substitutional silicon on an tungsten site in a-W₃₆Si₁₄N₅₀, mean over sites by PBEsol on r2SCAN geometries (remark: not checked against measurements; a learned potential made the glass; some hops don't start from their lowest state; some hops end in hardly any well; sites were chosen for an easy hop of the host's atom) → activation energy of the vacancy hop relative to that of W itself (difference in barriers minus vacancy binding) -0.63 eV